* low-density amorphous InGaZnO4 (5.53 g/cm³), In atom (bonded to 5 O at 2.07 to 2.39 Å), defect-free, quenched sample 5: r2SCAN with semicore states (remark: such values missed their lab check, which had only other elements; a learned potential made the glass; the sign means little, as η is near 1) ¹¹⁵In NMR quadrupolar coupling parameter C_Q 204 MHz